{"formula": "LiTaO2", "sg": "P63/mmc", "case": "element: Li", "xc": "r2SCAN, harmonic", "RMS displacement of Li along one axis at 298 K (r2SCAN) [angstrom]": 0.112}